Crystal & System & Theory & Remark & Thickness below which it is more stable than the wurtzite (P63mc) phase (at that phase's density) [nm] \\
\hline
free film of rock salt (Fm-3m) AlN & bare, from bulk and surface energies alone & r²SCAN+rVV10 & this method missed its lab check; rough under about 2 nm & 0.74 \\